Computed values

Formula  System  Theory  Remark  Result
amorphous SiO2 surface carrying 2.1 × 10¹⁴ OSi(CH3)3/cm² and 2.1 × 10¹⁴ OH/cm²  band of the antisymmetric Si-O stretch of OH bonded to Si (one mode per cell), A_cell = 1.5 nm²  rev-vdW-DF2  such values missed their lab check in r2SCAN+rVV10; one small patch, and a learned potential made the glass  band position (harmonic approximation) 1030 1/cm
Si(001)-(2×1) surface terminated with hydrogen except at the reaction site  band of the antisymmetric Ge-H stretch of GeH3 bonded to Si (mixed with the antisymmetric Ge-H stretch of GeH3 bonded to Ge; 2 modes per cell) at the reacting site after the step Ge2H6(g) → GeH3* + GeH3* (at the two atoms of one dimer (bare Si and bare Ge)), A_cell = 2.4 nm²  GGA-PBEsol  the product may have lower forms  mean harmonic wavenumber weighted by IR intensity 2078 1/cm
amorphous Si3N4 surface carrying 4.3 × 10¹⁴ NH2/cm² and 4.3 × 10¹⁴ NH/cm²  band of the antisymmetric Hf-Cl stretch of Cl bonded to Hf (mixed with the Hf-N stretch of NH2 bonded to Hf and Si; one mode per cell) at the reacting site after the step N-H* + HfCl4 → N-HfCl3* + HCl, A_cell = 1.2 nm²  rev-vdW-DF2  such values missed their lab check in r2SCAN+rVV10; one small patch, and a learned potential made the glass; the product may have lower forms; less sure, as it couples to atoms that were held  band position (harmonic approximation) 349 1/cm